Calculated properties

* amorphous InGaZnO4, O atom (bonded to 1 Ga and 2 Zn; to 1 In, 1 Ga and 2 Zn without the defect; 3.21 Å from the defect) at an O vacancy holding one H (charge -1; as H on metal; the missing O was bonded to 3 In and 1 Zn; nearest metals Zn at 1.5 Å, Zn at 1.7 Å, Zn at 1.8 Å, Zn at 2.4 Å and Zn at 3.2 Å): r2SCAN (remark: not checked against measurements; a learned potential made the glass; metals trap two of the electrons, and in HSE06 such forms are almost never as stable as charge +1; includes a lasting rearrangement of the glass; without the cell's charged background, about 0.2 eV higher per unit of positive charge; with the core hole its sign may differ) O 1s binding energy shift in the initial-state approximation, relative to the O mean in the pristine film 0.06 eV, initial-state O 1s core-level binding energy shift relative to the same atom in the defect-free structure -0.40 eV